First-principles data

When a sheet of PbSb2Te4 (two layers, turned 180°, Te over Sb) is calculated with rev-vdW-DF2 (remark: doubtful), the valence band maximum below the vacuum level is 5.00 eV.
We ran GFN1-xTB (tight binding) on Co1 Ni1 Si4 [P4/nmm] (2 + 2 superlattice) and found that its volume per atom is 14.3 Å^3/atom.
We ran LDA on O4 Sn1 Ti1 [Cmmm] (1 + 1 superlattice) and found that its volume per atom is 10.9 Å^3/atom.
When a two-dimensional (2D) nanosheet of Br1 Cl1 Pt1 (two layers, turned 180°, Br over Br) is calculated with r2SCAN+rVV10 (remark: doubtful), the E_vac − EF is 5.37 eV.